DFT results

According to PBEsol, Cl substituting for Se in stannite Cu2CdGeSe4 in I-42m (1 in 16) (remark: doubtful: the moment doesn't fit the electron count, so bands are partly filled on this k-mesh) has a net spin moment of the cell of 0.655 μB and a largest spin moment on one atom of 0.107 μB. According to PBEsol, As at the Se position in Hg3Se2Cl2 in I213 (1 in every 8 substituted) has a net spin moment of the cell of 0.998 μB and a largest spin moment on one atom of 0.226 μB. According to HSE06, Sb at the Se position (site 2 of 3) in Cd5Zn2Se3Te4 in R3m (1 in every 9 substituted) (remark: doubtful) has a net spin moment of the cell of 0.000 μB and a largest spin moment on one atom of 0.044 μB. According to MS0, Ag at the Sr position (8-fold site) in Sr3Sn2O7 in Cmcm (1 in every 6 substituted) has a net spin moment of the cell of 1 μB and a largest spin moment on one atom of 0.328 μB.